DFT results

When (010) cleavage of hafnium oxide in P2$_1$/c (baddeleyite-type, setting with a < b < c and β = 100°, cut at an interlayer spacing of 0.08 Å, O termination on both faces) is calculated with DFT (r2SCAN) (remark: not checked against measurements; may depend on the slab's thickness; the slab may have begun to change phase, so it may depend on the thickness), the work of cleavage into two relaxed (1×1) surfaces is 3.33 J m⁻². When (111) cleavage of silicon in Fd$\bar{3}$m (reconstructed surfaces, 3.85 Å × 6.66 Å periodic cell, split where the atomic layer spacing is 2.36 Å) is calculated with DFT (r2SCAN) (remark: not checked against measurements), the ideal work of separation to form two relaxed surfaces in the most favorable configuration found with r2SCAN is 2.95 J m⁻². We ran DFT (r2SCAN) on cleavage on the (11-20) plane of Ru in P63/mmc (cut between atomic planes 1.35 Å apart) (remark: not checked against measurements; r2SCAN probably overstates the clean faces' magnetism) and found that its work of cleavage into two relaxed (1×1) surfaces is 7.13 J m⁻², its rigid decohesion energy (sum over both surfaces, no relaxation) is 7.31 J m⁻², its critical cleavage stress σ$_c$ for rigid separation is 45.2 GPa, its displacement jump at peak traction is 0.6 angstrom and its rigid separation energy per cut bond is 0.76 eV. We ran RPBE on rescaled r2SCAN geometries on (211) cleavage of titanium nitride in Fm$\bar{3}$m (both surfaces Ti–N terminated, initial interplanar distance 0.86 Å at the cleavage plane) (remark: not checked against measurements) and found that its work of cleavage into two relaxed (1×1) surfaces is 4.88 J m⁻², its rigid decohesion energy (sum over both surfaces, no relaxation) is 6.79 J m⁻² and its rigid-block cohesive strength estimated at the separation of maximum traction in r2SCAN is 46.5 GPa. We ran DFT (r2SCAN) on (310) cleavage of ruthenium aluminide in Pm$\bar{3}$m (both surfaces Ru–Al terminated, initial interplanar distance 0.94 Å at the cleavage plane) (remark: not checked against measurements; r2SCAN probably overstates the clean faces' magnetism) and found that its work of cleavage into two relaxed (1×1) surfaces is 5.31 J m⁻², its rigid decohesion energy (sum over both surfaces, no relaxation) is 5.88 J m⁻², its critical cleavage stress σ$_c$ for rigid separation is 35.8 GPa, its displacement jump at peak traction is 0.6 angstrom and its rigid separation energy per cut bond is 0.52 eV. We ran r2SCAN+rVV10 on r2SCAN geometries on cleavage on the (100) plane of FeAl in Pm-3m (cut between atomic planes 1.42 Å apart, with Fe outermost on one side and Al on the other) (remark: not checked against measurements) and found that its work of cleavage into two relaxed (1×1) surfaces is 6.50 J m⁻², its rigid decohesion energy (sum over both surfaces, no relaxation) is 6.83 J m⁻² and its rigid-block cohesive strength estimated at the separation of maximum traction in r2SCAN is 38.8 GPa. When decohesion at a (111) layer of manganese atoms substituting for copper in copper in Fm$\bar{3}$m (Mn coverage 4.52 atoms nm⁻² or 1 per 4 primitive 1×1 cells, no net cell charge, cleavage through a 2.06 Å interlayer gap) is calculated with PBEsol on rescaled r2SCAN geometries (remark: not checked against measurements), the energy per unit cross-sectional area to cleave into two relaxed surfaces is 3.27 J m⁻². When (110) cleavage of rhodium aluminide in Pm$\bar{3}$m (both surfaces Rh–Al terminated, initial interplanar distance 2.10 Å at the cleavage plane) is calculated with DFT (r2SCAN) (remark: not checked against measurements), the work of cleavage into two relaxed (1×1) surfaces is 4.00 J m⁻², the rigid decohesion energy (sum over both surfaces, no relaxation) is 4.24 J m⁻², the critical cleavage stress σ$_c$ for rigid separation is 30.8 GPa, the displacement jump at peak traction is 0.5 angstrom and the rigid separation energy per cut bond is 0.41 eV. When (110) cleavage of hafnium nitride in Fm$\bar{3}$m (both surfaces Hf–N terminated, initial interplanar distance 1.60 Å at the cleavage plane) is calculated with r2SCAN+rVV10 on r2SCAN geometries (remark: not checked against measurements; r2SCAN probably overstates the clean faces' magnetism), the work of cleavage into two relaxed (1×1) surfaces is 6.14 J m⁻², the rigid decohesion energy (sum over both surfaces, no relaxation) is 6.64 J m⁻² and the rigid-block cohesive strength estimated at the separation of maximum traction in r2SCAN is 45.7 GPa. When (112) cleavage of molybdenum disilicide in I4/mmm (C11b-type structure, split across a 0.67 Å interlayer gap, exposing silicon on each face) is calculated with RPBE on rescaled r2SCAN geometries (remark: not checked against measurements), the work of cleavage into two relaxed (1×1) surfaces is 4.47 J m⁻², the rigid decohesion energy (sum over both surfaces, no relaxation) is 4.96 J m⁻² and the rigid-block cohesive strength estimated at the separation of maximum traction in r2SCAN is 39.0 GPa. We ran r2SCAN+rVV10 on r2SCAN geometries on (110) cleavage of titanium trialuminide in I4/mmm (D022 structure, cut between atomic planes 1.35 Å apart, with Al outermost on one side and Ti and Al on the other) (remark: not checked against measurements; may depend on the slab's thickness; r2SCAN probably overstates the clean faces' magnetism) and found that its work of cleavage into two relaxed (1×1) surfaces is 3.75 J m⁻². We ran RPBE on rescaled r2SCAN geometries on (010) cleavage of hafnium disilicide in Cmcm (C49 structure, axes c < a < b, with a stepped cut in a cell of 3.64 × 7.31 Å) (remark: not checked against measurements) and found that its ideal work of separation to form two relaxed surfaces in the most favorable configuration found with r2SCAN is 2.85 J m⁻².